Simulation summary

## tetragonal P42/nmc ZrO₂ containing 6.25 La atoms per 100 cation sites and 1.56 compensating vacancies per 100 O sites (dopants successively filling adjacent cation sheets normal to the polar phase's [010] direction), stress-free, Zr30La2O63 cell
DFT-PBEsol results
remark: the same calculation in r2SCAN+rVV10 missed its lab check
energy difference from the polar Pca2_1 phase, E − E(Pca2_1): 5.2 meV per formula unit

## aqueous [Fe(C4H4O6)(H2O)4]⁺, octahedral, sextet, ligand bound by 1 alcohol O and 1 carboxyl O, protonated at alcohol O and carboxyl O; ligand, in any protonation state: L-tartrate
ωB97M-V/SMD//B3LYP-D4 with no outer waters results
E(HOMO): -10.208 eV
LUMO energy (may be a diffuse state): -1.356 eV
solvation energy from a continuum solvent model: -419.2 kJ mol⁻¹
electric dipole moment μ (centre-of-mass origin): 20.61 D